Sn3Si5C6Ge2 in P1, Pb substituting for Si (site 5 of 5), 1 in 10
functional: r²SCAN
remark: doubtful: the cells may differ in a second way, such as a distortion that only some of them made, so their differences needn't come from the stated change
average DOS within approximately ±0.4 eV of the Fermi level: 0.103 states/eV per atom

platinum silver telluride Pt2AgTe3 in P-3m1, #164
functional: OFR2
remark: doubtful: it includes the strain energy of another functional's geometry
formation energy from the elements: -0.3 eV per atom

(010) Ag2SbSeTe2 surface in Cmc21, #36, d_slab = 10.8 Å
functional: TM
average DOS within approximately ±0.2 eV of the Fermi level: 0.241 states/eV per atom

Rb2NaRhF6 in Fm-3m, (110) surface, 6.0 Å film
functional: HSE
surface formation energy: 0.4 J m-2